Computed values

GGA-PBEsol run on rhombohedral BiNi2GaO6 (R3) finished: polycrystalline shear wave velocity = 2.805 km s⁻¹, θ_D^el = 428.6 K
r²SCAN run on tetragonal YGeTaO6 (P42nm) finished: formation energy = -2.89 eV atom⁻¹